First-principles data

Formula  Space group  Theory  Result
BaCuFeAmO5  P4mm  r2SCAN+U shifted to the HSE06 gap  refractive index at long wavelengths 2.53; electronic permittivity 6.41; refractive index at 589 nm 3.59; birefringence at long wavelengths 0.538; birefringence at 589 nm 1.664; onset of direct absorption at 1 per μm 2.07 eV
tetragonal Cs3FeCl5  I4/mcm  r2SCAN+U+rVV10 shifted to the HSE06 gap  refractive index at long wavelengths 1.66; electronic permittivity 2.76; refractive index at 589 nm 1.68; birefringence at long wavelengths 0.005; birefringence at 589 nm 0.006; Abbe number 42
rhombohedral CaEu2TeO6  R-3  r2SCAN shifted to the HSE06 gap  refractive index at long wavelengths 2.07; electronic permittivity 4.27; refractive index at 589 nm 2.49; birefringence at long wavelengths 0.038; birefringence at 589 nm 0.044; onset of direct absorption at 1 per μm 2.01 eV
monoclinic C10H8Br2CuN2  C2/c  r2SCAN+rVV10 shifted to the HSE06 gap  refractive index at long wavelengths 1.90; electronic permittivity 3.63; refractive index at 589 nm 1.97; birefringence at long wavelengths 0.456; birefringence at 589 nm 0.521; Abbe number 16
orthorhombic Li4SrBr6  Cmcm  r2SCAN shifted to the HSE06 gap  refractive index at long wavelengths 1.81; electronic permittivity 3.27; refractive index at 589 nm 1.84; birefringence at long wavelengths 0.012; birefringence at 589 nm 0.013; Abbe number 38
monoclinic Sr(SH)Cl  C2/m  r2SCAN+rVV10 shifted to the HSE06 gap  refractive index at long wavelengths 1.72; electronic permittivity 2.97; refractive index at 589 nm 1.75; birefringence at long wavelengths 0.025; birefringence at 589 nm 0.030; Abbe number 33
monoclinic Cs3Bi2UTe6  C2/m  r2SCAN+rVV10 shifted to the HSE06 gap  refractive index at long wavelengths 2.80; electronic permittivity 7.85; refractive index at 589 nm 3.00; birefringence at long wavelengths 0.288; birefringence at 589 nm 0.210; onset of direct absorption at 1 per μm 1.72 eV
orthorhombic Sr7ZrN6  Pbcn  r2SCAN shifted to the HSE06 gap  refractive index at long wavelengths 2.38; electronic permittivity 5.67; refractive index at 589 nm 2.62; birefringence at long wavelengths 0.028; birefringence at 589 nm 0.025; onset of direct absorption at 1 per μm 2.29 eV
CdMnH2Cl8  C2/m  r2SCAN+U+rVV10 shifted to the HSE06 gap  refractive index at long wavelengths 2.00; electronic permittivity 4.01; refractive index at 589 nm 2.21; birefringence at long wavelengths 0.125; birefringence at 589 nm 0.147; onset of direct absorption at 1 per μm 2.15 eV
orthorhombic Rb2AgI3  Pnma  r2SCAN+rVV10 shifted to the HSE06 gap  refractive index at long wavelengths 1.88; electronic permittivity 3.52; refractive index at 589 nm 1.93; birefringence at long wavelengths 0.014; birefringence at 589 nm 0.020; Abbe number 21
monoclinic Na3Dy2YTe6  C2/m  r2SCAN+rVV10 shifted to the HSE06 gap  refractive index at long wavelengths 2.61; electronic permittivity 6.80; refractive index at 589 nm 2.93; birefringence at long wavelengths 0.168; birefringence at 589 nm 0.301; onset of direct absorption at 1 per μm 2.88 eV
Na3TlO2  Pnma  r2SCAN shifted to the HSE06 gap  refractive index at long wavelengths 2.11; electronic permittivity 4.46; refractive index at 589 nm 2.30; birefringence at long wavelengths 0.027; birefringence at 589 nm 0.044; Abbe number 6.8